Computed values

Crystal  Space group  System  Method  Remark  Result
hexagonal GaN (P63mc) with Si substituting for 6.25% of the N atoms (2.7×10²¹ cm⁻³)  -  neutral dopants in a periodic supercell, undoped r2SCAN lattice parameters, without SOC  LAK on r2SCAN geometries  not checked against measurements; the valence band edge is ill-defined  calculated mean energy of the lowest minority-spin impurity band in the gap (above the valence band edge) 0.24 eV; calculated bottom of the lowest minority-spin impurity band in the gap (above the valence band edge) -0.36 eV; calculated top of the lowest minority-spin impurity band in the gap (above the valence band edge) 0.67 eV; degree of occupation of the lowest minority-spin impurity band in the forbidden gap 100 %; share on Si of the lowest minority-spin impurity band in the gap 22 %; lowest minority-spin in-gap IB weight on Si's neighbors 34 %
AlNi  Pm-3m, No. 221  random distribution of interstitial nitrogen, mean over directions with stationary atoms, 6.1 defects for every 100 sites of the host lattice  PBEsol + Kubo-Greenwood  not checked against measurements  residual resistivity ρ0 84.2 μΩ cm; concentration-normalised residual resistivity of the defects 14 μΩ cm per % of sites
H-passivated Ge(110)  -  reaction SnCl4(g) + H* → SnCl3* + HCl(g) (exchange with a surface group; the two bonds swap partners) at a surface Ge atom, in-plane supercell area 1.36 nm²  HSE06-D3(BJ)//r2SCAN+rVV10 with a ωB97M-V cluster correction  not checked against measurements  ΔE_ads before reaction (negative if bound) -0.46 eV; energy of the separated products relative to the separated reactants -0.44 eV; reaction energy ΔE, separated reactants → adsorbed products (before desorption) -0.69 eV; desorption energy of the gas-phase product 0.25 eV
amorphous indium gallium zinc oxide with an atomic ratio of In:Ga:Zn = 1:1:2  -  Zn atom (bonded to 4 O; 3.72 Å from the defect) at interstitial H (charge -1; as a hydroxyl; nearest metals Zn at 2.4 Å, Zn at 2.5 Å, Zn at 2.6 Å, In at 2.8 Å and Zn at 3.1 Å)  HSE06 on r2SCAN geometries  such values missed their lab check; a learned potential made the glass; it may ionize in a larger cell; metals trap two of the electrons, and in HSE06 such forms are almost never as stable as charge +1  ⁶⁷Zn quadrupolar coupling constant C_Q -14.1 MHz